Calculated properties

compound & symmetry & system & functional & remark & result & expt. \\
\hline
Co$_2$Pt$_2$Cu$_3$ & #12 & (001) plane strained biaxially by -0.75% & HSE03 & - & computed band gap 0.0 eV & - \\
Fe$_3$Al & #225 & - & r2SCAN & doubtful & volume 12 Å³ per atom & - \\
HfTe & #129 & (001) plane strained biaxially by +1.2% & LDA & - & volume 23 Å³ per atom & - \\
CrCo2PdN & P4/mmm & - & MS1 & - & net magnetic moment 1.2 μB per atom & - \\
Sc2BiS & R-3m & - & PBEsol & - & elastic constant C13 72.55 GPa; elastic constant C33 128.2 GPa; elastic constant C44 62.41 GPa; Poisson's ratio (Hill average) 0.298; longitudinal speed of sound in a polycrystal 4.567 km/s; transverse speed of sound in a polycrystal 2.450 km/s & - \\
In$_2$GeTe$_4$ & #119 & using the Bi$_2$GeTe$_4$ cell parameters & PBEsol & - & computed band gap 0.0 eV & - \\
UGa3 & Pm-3m & - & HISS & - & computed band gap 0.0 eV & band gap = 0 eV (Cu3Au type, a metal, no gap) \\
Y2SeO6 & I-42m & -1% biaxial strain in the (110) plane & TPSSh & - & computed band gap 4.9 eV & - \\